DFT results

Crystal & Method & Result \\
\hline
P-doped a-Ti0.50Si0.50/Si contact (sample 17, dopant on Si site 1 in plane 5, with 4 Si neighbors) & r²SCAN (VASP, unrelaxed, k points: 4) & segregation energy from the bulk -0.35 eV; shift of the electron barrier -0.899 eV \\
Sb replacing Si at site 1, coordinated by 4 Ti and 3 Ge, in the amorphous layer of an a-Ti0.62(Si,Ge)0.38/Si0.5Ge0.5 contact (sample 3) & r²SCAN (VASP, unrelaxed) & segregation energy from the bulk -0.81 eV; shift of the electron barrier -0.083 eV \\
Ga for Si in plane 1 (site 1, with 3 Ti, 2 Ge and 1 Si as neighbours) at a contact of amorphous Ti0.62(Si,Ge)0.38 on Si0.5Ge0.5, sample 3 & HSE06+SOC & segregation energy from the bulk -0.88 eV; shift of the electron barrier -0.063 eV \\
boron impurity occupying silicon site 1 in plane 4, surrounded by 4 Si, at an amorphous Ti0.50Si0.50 contact on silicon (wide sample 1) & HSE06+SOC & segregation energy from the bulk -1.00 eV; shift of the electron barrier 0.352 eV \\
S for Si in plane 2 (site 1, with 1 Ge and 3 Si as neighbours) at a contact of amorphous Ti0.33(Si,Ge)0.67 on Si0.5Ge0.5, sample 4 & HSE06+SOC & segregation energy from the bulk -1.64 eV; shift of the electron barrier 0.002 eV \\
wide sample 3 of the a-Ti0.50(Si,Ge)0.50/Si0.5Ge0.5 contact stack with P in place of Si in the film (site 19, coordination shell of 7 Ti, 1 Ge and 1 Si) & HSE06 (VASP, unrelaxed) & segregation energy from the bulk -1.00 eV; shift of the electron barrier -0.002 eV \\
As-doped a-Ni0.50Si0.50/Si contact (sample 3, dopant on Si site 1 in plane 2, with 4 Si neighbors) & r²SCAN (our DFT code, on VASP's structure) & segregation energy from the bulk -0.93 eV; shift of the electron barrier -0.555 eV \\
Sb-doped a-Ti0.50Si0.50/Si contact (sample 14, dopant on Si site 1 in plane 5, with 4 Si neighbors) & r²SCAN (our DFT code, unrelaxed, k points: 4, spin orbit: False) & segregation energy from the bulk -0.01 eV; shift of the electron barrier -0.785 eV \\
Si0.5Ge0.5 contacted by amorphous Ti0.50(Si,Ge)0.50 (sample 22) with As in place of Ge at site 3 of plane 5 (neighboring atoms: 2 Ge, 2 Si) & r²SCAN (VASP, relaxed, k points: 4) & segregation energy from the bulk -0.34 eV; shift of the electron barrier -0.733 eV; volume added by the dopant 0.694 Å³ \\
Si0.5Ge0.5 contacted by amorphous Ti0.62(Si,Ge)0.38 (sample 1) with B in place of Ge at site 3 of plane 3 (neighboring atoms: 2 Ge, 2 Si) & HSE06 (our DFT code, unrelaxed, k points: 2) & segregation energy from the bulk -0.27 eV; shift of the electron barrier 0.556 eV \\
selenium dopant replacing germanium at film site 7, next to 4 Ti and 1 Ge atoms, in sample 2 of an amorphous Ti0.50Ge0.50 contact to germanium & r²SCAN (our DFT code, on VASP's structure, k points: 4) & segregation energy from the bulk -2.79 eV; shift of the electron barrier 0.005 eV \\
In for Si in plane 3 (site 1, with 3 Ge and 1 Si as neighbours) at a contact of amorphous Ti0.33(Si,Ge)0.67 on Si0.5Ge0.5, sample 4 & r²SCAN (our DFT code, on VASP's structure, spin orbit: False) & segregation energy from the bulk -0.41 eV; shift of the electron barrier 0.361 eV \\
carbon dopant replacing silicon at film site 7, next to 7 Ti and 2 Si atoms, in sample 1 of an amorphous Ti0.62Si0.38 contact to silicon & r²SCAN (our DFT code, unrelaxed) & segregation energy from the bulk -0.26 eV; shift of the electron barrier 0.015 eV \\
arsenic dopant replacing silicon at film site 8, next to 6 Ti and 2 Si atoms, in sample 1 of an amorphous Ti0.62Si0.38 contact to silicon & HSE06 (VASP, unrelaxed, k points: 4) & segregation energy from the bulk -0.79 eV; shift of the electron barrier -0.049 eV \\
C substituting for Ge in the film of an amorphous Ti0.50(Si,Ge)0.50 contact on Si0.5Ge0.5 (site 1, 5 Ti and 1 Ge neighbors, sample 13) & r²SCAN (our DFT code, on VASP's structure) & segregation energy from the bulk -0.76 eV; shift of the electron barrier 0.178 eV \\
P-doped a-Pt0.50Si0.50/Si contact (sample 3, dopant on Si site 1 in plane 3, with 4 Si neighbors) & r²SCAN (our DFT code, on VASP's structure) & segregation energy from the bulk -0.94 eV; shift of the electron barrier -0.578 eV \\
Si0.5Ge0.5 contacted by amorphous Ti0.62(Si,Ge)0.38 (sample 2) with Al in place of Ge at site 4 of plane 3 (neighboring atoms: 3 Ge, 1 Si) & r²SCAN (our DFT code, on VASP's structure, k points: 4) & segregation energy from the bulk -0.5 eV; shift of the electron barrier 0.423 eV \\
S-doped a-Ti0.33Si0.67/Si contact (sample 2, dopant on Si site 1 in plane 1, with 4 Si neighbors) & r²SCAN (VASP, unrelaxed) & segregation energy from the bulk -1.06 eV; shift of the electron barrier -0.354 eV \\
Ga-doped a-Ti0.33Si0.67/Si contact (sample 4, dopant on Si site 2 in plane 2, with 4 Si neighbors) & r²SCAN (VASP, unrelaxed, k points: 4) & segregation energy from the bulk -0.43 eV; shift of the electron barrier 0.501 eV \\
Se for Si in the film (site 2, with 5 Ti and 3 Si as neighbours) at a contact of amorphous Ti0.50Si0.50 on Si, sample 1 & r²SCAN (our DFT code, on VASP's structure) & segregation energy from the bulk -1.50 eV; shift of the electron barrier 0.037 eV \\
Se_Si in the amorphous layer of the a-Ti0.50(Si,Ge)0.50/Si0.5Ge0.5 contact (wide sample 1, site 1, neighbors: 3 Ge + 1 Si) & HSE06 (VASP, unrelaxed) & segregation energy from the bulk -2.20 eV; shift of the electron barrier -0.304 eV \\
Sn-doped a-Mo0.33Si0.67/Si contact (sample 3, dopant on Si site 1 in plane 5, with 4 Si neighbors) & r²SCAN (VASP, relaxed) & segregation energy from the bulk 0.07 eV; shift of the electron barrier -0.021 eV; volume added by the dopant 7.35 Å³ \\
B dopant occupying Ge site 1 in plane 1 of an amorphous Ti0.50Ge0.50 contact to Ge (1 Ti and 4 Ge nearest neighbors, sample 1) & HSE06+SOC & segregation energy from the bulk 0.13 eV; shift of the electron barrier 0.027 eV \\
Sn for Si in plane 1 (site 2, with 3 Hf and 3 Si as neighbours) at a contact of amorphous Hf0.50Si0.50 on Si, sample 3 & r²SCAN (VASP, unrelaxed, k points: 4, spin orbit: False) & segregation energy from the bulk 0.29 eV; shift of the electron barrier -0.013 eV \\